According to r2SCAN+SOC, CaAuGe [P63/mmc, no. 194] has a formation energy of -0.73 eV atom⁻¹.
At the SCAN level, V3In [Cmmm, no. 65] (remark: doubtful: it includes the strain energy of another functional's geometry) shows a formation energy of 0.12 eV atom⁻¹.
According to OFR2, ScInPbCl6 [P312, no. 149] has a me* of 3.25 m_0.
At the DFT (PBEsol) level, LaCu4Zn2 [I4/mmm, no. 139] (remark: without LO-TO splitting) shows a highest phonon wavenumber at q = 0 (without LO–TO splitting) of 245 cm⁻¹.